## hcp Co (space group P63/mmc), Fe on Co's site
DFT-PBEsol results
remark: the same calculation in RPBE missed its lab check
relaxation volume: 0.8 Å³
slope of the formation energy with tensile biaxial strain in the (001) plane: -3 meV/%
slope of the formation energy with tensile strain under uniaxial stress along [100]: -1 meV/%

## Si₀.₇₅Ge₀.₂₅(001)-2×1 with Cl surface coverage, in-plane lattice constant fixed to that of Si (ε = −1.0%), reaction GeH4(g) + Cl* → H* + GeH3Cl(g) (exchange with a surface group; the two bonds swap partners) at a surface Si atom, 2.36 nm² surface cell
transition-state theory on HSE06-D3(BJ)//r2SCAN+rVV10 results
remark: not checked against measurements; one random arrangement of the alloy
log10 of the rate of crossing the barrier in s⁻¹ (from the gas at 1 Torr, per free site, 400 °C): -7.7
log10 of the rate of crossing the barrier in s⁻¹ (from the gas at 1 Torr, per free site, 600 °C): -5.2
log10 of the rate of crossing the barrier in s⁻¹ (from the gas at 1 Torr, per free site, 800 °C): -3.6
log10 of the rate of crossing the barrier in s⁻¹ (from the gas at 1 Torr, per free site, 1000 °C): -2.4